With rev-vdW-DF2//r2SCAN+rVV10, we obtain for the reaction O-V(NMe2)3* → O-VH(NMe2)2* + MeN=CH2 (β-hydride elimination; following O-H* + V(NMe2)4 → O-V(NMe2)3* + HNMe2; the grafted V is bonded to one O of the surface) on α-cristobalite SiO₂(101) with 4.9 single Si-OH groups per nm² (lateral cell area of 1.63 nm²) (remark: not checked against measurements; the initial surface has a lower form; the reference surface isn't in its lowest form) a ΔE_rxn (separated products) of 2.05 eV, an E_rxn to the isolated products, best site sampled of 1.93 eV and a ΔE_rxn (adsorbed products, before desorption) of 1.24 eV.
With TASK, we obtain for C on Si's site near the interface of SiO2 on the polar faces of 4H-SiC (model 3) (3.8 Å into the 4H-SiC from interface 2, the C face, (000-1), of 4H-SiC against SiO2, at a site bonded to 4 C) (remark: one site in one model; shallow levels aren't counted) an energetically favored charge state across the whole 4H-SiC bandgap of 0.00 e.
With harmonic transition-state theory on r2SCAN+rVV10//rev-vdW-DF2, we obtain for the reaction H2O2* → 2 OH* on Rh(111) precovered with 1.3 hfac per nm² (1.57 nm² cell, hfac: hexafluoroacetylacetonate) (remark: the same calculation in rev-vdW-DF2 missed its lab check on clean surfaces' barriers; the saddle is mainly another motion than the bond's breaking; the slab's lower magnetic state isn't used) a log10 kb (s⁻¹ per site, unit coverages) at 300 °C of -13.6.
Calculations on a Si interstitial defect in rhombohedral Bi₃SbTe₆ in R-3m (ordered alloy, elemental reference states for all atomic chemical potentials) with r2SCAN+rVV10 with HSE06 band edges (remark: a lower state may be missing; not checked against measurements) yield a defect formation energy at mid-gap of 1.62 eV and a defect charge state q (EF at midgap) of 2 e.
With DD-PBE0 on HSE06 geometries, we obtain for a Co interstitial defect in zinc-blende GaAs (charge +1, spin 1, about Td symmetry, nucleus: Ga with 4 As at 2.45 to 2.47 Å, 4.71 Å from the atom with the most spin, mean of 12 alike) a net spin within the atom's Voronoi cell of 0.006 electrons.
With r2SCAN, we obtain for the complex formed by Si at the Hf position and Sc at the Hf position in o-HfO₂ in Pca2₁ (minimum-energy configuration at every charge state) (remark: not checked against measurements) a lowest principal value of the elastic dipole tensor for q = -1, EF = E_VBM (positive = expansive) of -15.6 eV, a P2 (principal elastic dipole components ordered P1 ≤ P2 ≤ P3, positive = expansive), q = -1, EF = E_VBM of 1.4 eV and a largest principal elastic dipole component, q = -1, Fermi level referenced to and set at the VBM (positive sign for lattice dilation) of 6.8 eV.
Calculations on the loss of one H atom from adsorbed AlHCl to the Al/Ru-terminated RuAl(110) surface, leaving AlCl* and H* with optB88-vdW//rev-vdW-DF2 (remark: this method puts whole depositions too far uphill) yield a reaction energy with each species adsorbed separately of 0.08 eV.
With BEEF-vdW on rev-vdW-DF2 geometries, we obtain for an ordered monolayer of the carboxylic acid C5H10O2 (R-COOH → RCOO* + ½ H2, R = butyl) on clean Ni(111) (grafting density 5.5 molecules/nm², 2 per simulation cell) (remark: this kind of calculation missed its lab check; such changes were mostly too negative) a WF shift vs. uncoated substrate of -1.35 eV.